First-principles data

gaseous Ir(allyl)(CO)2⁻ (doublet, anion of: (allyl)dicarbonyliridium) was studied in ωB97X-D3(BJ), where its zero-point energy equals 2.341 eV.
A Zn atom (bonded to 6 O at 1.95 to 2.27 Å) in non-crystalline InGaZnO4 (pristine, quenched model 7) was studied in r2SCAN with semicore states (remark: such values missed their lab check; a learned potential made the glass), where its C_Q (e²qQ/h) of ⁶⁷Zn equals -18.7 MHz.
Within optB88-vdW//rev-vdW-DF2, the reaction ScCp2Cl* + Al(N(CH3)2)2* → ScCp2* + Al(N(CH3)2)2Cl* on Al/Sc-terminated Al3Sc(111) (remark: this method puts whole depositions too far uphill) is found to have an energy of reaction with all species adsorbed separately of -0.01 eV.
Within scalar-relativistic r2SCAN, a pair of neutral Li and Zn atoms in vacuum (most stable electronic state found within the spin-unrestricted approach) is found to have a Nα − Nβ at R = 0.3 Å of 3, a Nα − Nβ at R = 0.35 Å of 3, a Nα − Nβ at R = 0.4 Å of 3, a Nα − Nβ at R = 0.45 Å of 3, a Nα − Nβ at R = 0.5 Å of 3 and a Nα − Nβ at R = 0.6 Å of 1.